First-principles data

Within PBEsol, HgZnSeTe (11-20) in R3m (slab thickness = 4.3 Å) is found to have a conduction band minimum below the vacuum level of 3.77 eV. Within HSE06@PBE, Ga3As2Sb (1 0 0) in Imm2 (slab thickness = 6.2 Å) is found to have a conduction band minimum below the vacuum level of 4.49 eV. In the lab, CdGeP2 (chalcopyrite, I-42d) shows an electron affinity of 3.98 eV. Within PBEsol, chalcopyrite CdGeP2 (1 1 0) (slab thickness = 6.1 Å) is found to have a conduction band minimum below the vacuum level of 4.89 eV. Se substituting for S in a sheet of SnS2 (1 in 24) was studied in PBE, where its conduction band minimum below the vacuum level equals 5.22 eV. Within HSE06@PBE, monoclinic AlNbO4 (0 0 1) (slab thickness = 18.5 Å) is found to have a conduction band minimum below the vacuum level of 2.86 eV. Within PBE, Si3GeSn2 (1 0 0) in Imm2 (H-terminated 8.3 Å slab) is found to have a conduction band minimum below the vacuum level of 3.73 eV. Within PBE0, a sheet of BiInTe3 in C2/m (2 layers thick) (remark: doubtful: the cells may differ in a second way, such as a distortion that only some of them made, so their differences needn't come from the stated change) is found to have a conduction band minimum below the vacuum level of 4.82 eV. A sheet of Ga2SeS in P3m1 (3 layers) was studied in r2SCAN+D3(BJ) (remark: doubtful), where its conduction band minimum below the vacuum level equals 4.16 eV. Within HSE06@PBE, cubic SrF2 (1 1 1) (slab thickness = 10.0 Å) is found to have a conduction band minimum below the vacuum level of 1.07 eV. Measurements on BN (cubic, F-43m) find an electron affinity of -0.3 eV. The (110) surface of BN in F-43m (15.3 Å film) was studied in LDA, where its conduction band minimum below the vacuum level equals 4.50 eV. Experiment gives Al2O3 (amorphous) an electron affinity of 3 eV. Within PBEsol, Al2O3 (11-20) in R3m (slab thickness = 9.0 Å) is found to have a conduction band minimum below the vacuum level of 3.37 eV. In experiments on Cs2O (R-3m), the electron affinity is 0.6 eV (n-type). Cs2O (11-20) in R-3m (slab thickness = 10.7 Å) was studied in PBE, where its conduction band minimum below the vacuum level equals 1.55 eV. A sheet of Sb2SeTe2 in R3m (3 layers) was studied in r2SCAN+D3(BJ) (remark: doubtful), where its conduction band minimum below the vacuum level equals 5.38 eV. GeSiO4 (1 0 0) in P-421m (slab thickness = 8.7 Å) was studied in PBEsol+D3(BJ), where its conduction band minimum below the vacuum level equals 5.63 eV. Within r²SCAN, Mg2CdZn3O6 (10-10) in P31m (slab thickness = 14.9 Å) is found to have a conduction band minimum below the vacuum level of 3.97 eV. MgScGaO4 (11-20) in R3m (slab thickness = 4.9 Å) was studied in PBE, where its conduction band minimum below the vacuum level equals 2.22 eV.